Simulation summary

1. m-hafnium dioxide, complex formed by interstitial hydrogen and yttrium at the hafnium position, charge -1, spin 1/2, about C1 symmetry, nucleus: Hf with 7 O at 2.04 to 2.26 Å, 5.64 Å from the atom with the most spin: HSE06 (remark: hardly checked against measurements for such a metal; this charge is never the stable one; the orbital term is left out, and may be large; the isotropic part lacks core polarization) hafnium-177 hyperfine interaction tensor eigenvalue closest to zero 15.3 MHz, intermediate-magnitude principal value of the ¹⁷⁷Hf hyperfine tensor 16.3 MHz, ¹⁷⁷Hf HFC principal value A_ii (greatest in magnitude) 16.7 MHz